First-principles data

| Crystal | Symmetry | Case | Method | Remark | Result |
|---|---|---|---|---|---|
| C4H5N3Se | P-1 | using the C4H5N3S cell parameters | GLLB-SC | doubtful | mh* (harmonic average over directions) 3.358 m0 |
| Fe1 Rb2 Se2 | Ibam | - | HISS | doubtful: it relaxed to a cell whose proportions differ from the given one's by over 8% | mh* (harmonic average over directions) 0.660 m0; largest local magnetic moment (spin contribution) 3.667 μB |
| HgN6 | P21/c | - | r2SCAN+D3(BJ) | - | mh* (harmonic average over directions) 2.386 m0 |
| C40H42 | P-1 | under an applied pressure of 1 GPa | HSE06+D3(BJ) | doubtful | mh* (harmonic average over directions) 2.850 m0 |
| ordered RbMg0.5Zn0.5F3 | Fm-3m | - | r2SCAN | doubtful | mh* (harmonic average over directions) 5.085 m0 |
| C4H8N10O8 | P-1 | +0.8% (010) biaxial strain | rVV10 | doubtful | mh* (harmonic average over directions) 5.671 m0 |
| Cs2HgSe2 | C2/m | -1.2% biaxial strain in the (001) plane | PBEsol | - | mh* (harmonic average over directions) 0.737 m0; E_strained − E_unstrained 0.956 meV/atom; average in-plane stress (tensile positive) -0.280 GPa |
| Rb1 Sb1 Te2 | R3m | - | vdW-DF2 | - | mh* (harmonic average over directions) 1.366 m0; GH 12.51 GPa; VRH Young's modulus 31.92 GPa; second-order elastic constant C11 39.22 GPa; second-order elastic constant C12 15.37 GPa |
| Ba1 Ge1 Li2 S4 | I-42m | - | mTASK | - | mh* (harmonic average over directions) 0.964 m0 |
| ordered Sn0.5Ge0.5Se0.25Te0.75 | Pm | +1.6% [010] uniaxial strain, lateral dimensions fixed | rev-vdW-DF2 | - | mh* (harmonic average over directions) 0.242 m0; E_strained − E_unstrained 1.341 meV/atom; stress along the uniaxial loading direction (positive for tension) 0.986 GPa |
| Cr1 F5 Mg1 | C2/c | using the MnCrF5 cell parameters | PBEsol | doubtful | mh* (harmonic average over directions) 4.877 m0 |
| O10 P2 U1 Zn2 | C2/m | - | PBEsol | doubtful | mh* (harmonic average over directions) 2.192 m0 |
| In1 Mn1 Si1 | Pnma | - | r2SCAN | doubtful | mh* (harmonic average over directions) 1.545 m0 |
| Au4CdHgBr8 | Amm2 | - | r2SCAN | doubtful | mh* (harmonic average over directions) 2.116 m0 |
| corundum-type In2O3 | R-3c | +6.75% [1-100]/[11-20] shear strain | HLE16 | doubtful | mh* (harmonic average over directions) 1.892 m0 |
| IBr3 | P-1 | - | r2SCAN+D3(BJ) | - | mh* (harmonic average over directions) 1.780 m0 |